First-principles data

## Nb5Ni6Sn6 (Cm, No. 8), temperature: 1200
PET-MAD results
difference between the largest and the smallest expansion along the cell's axes, from 300 K to 1200 K, in dynamics under a universal potential: 0.4 10⁻⁶/K

## α-ThSi2-type LaSi2, temperature: 1200
PET-MAD results
difference between the largest and the smallest expansion along the cell's axes, from 300 K to 1200 K, in dynamics under a universal potential: 12.9 10⁻⁶/K